Simulation summary

When the reaction Si-CH3 + H2 → Si-H + CH4 of one molecule with one Si-CH3 bond in Si₂₂C₂₂O₃₃H₆₆ model of organosilicate glass (SiCOH) with a methyl-to-silicon ratio of 1 (one representative site, d(Si–C) = 1.84 Å, attacked Si bound to 3 O + 1 C, leaving C to 3 H + 1 Si, ∠Si–C–X = 110°, 111°, 113°) is calculated with PBE0-D3(BJ) on r²SCAN+rVV10 geometries (remark: barely checked against measurements; the glass is a bond-switching model; other bonds change too; probably about 0.2 eV too low, to judge by coupled cluster on molecules), the E(TS) − E(free molecule) − E(empty glass) is 3.08 eV and the Ea (from the molecule's lowest state next to the bond) is 3.11 eV.
We ran hybrid DFT (HSE06) on a Si dangling bond (backed by three Si) with Sb in place of the Si near the interface of HfO2 on Si(001) (0.7 Å into the Si from interface 2, the lower (001) face of Si against HfO2) (remark: one site in one model; not checked against measurements) and found that its passivation reaction energy (negative if exothermic) exchanging atoms with rhombohedral Sb and Si (Fermi level at mid-gap of Si) is -0.82 eV.
We ran r²SCAN+rVV10 on a Hf atom (bonded to 4 Br, and to O of the surface) of intact adsorbed HfBr4 on OH- and H-passivated Si(100)-2×1 (one of each per dimer, OH lining one side of the row and H the other) (coverage = 0.85/nm2) and found that its shortest Hf–Br bond is 2.48 Å, its longest Hf–Br bond is 2.51 Å, its d(Hf–O_surf) is 2.24 Å and its height relative to the topmost heavy atom of the surface before adsorption is 1.9 Å.
We ran DFT (r2SCAN) on InGaZnO4 (R3m) with Hf on 11.1% of the In sites (1.4×10²¹ cm⁻³) (crystal with Ga and Zn in separate layers, periodic array of neutral dopants, at the undoped r2SCAN lattice, site symmetry m, no spin-orbit coupling) (remark: not checked against measurements; another form is close in energy, and other methods may prefer it) and found that its Fermi level position above the CBM (pristine host, same electron density, compensating jellium) is 1.344 eV.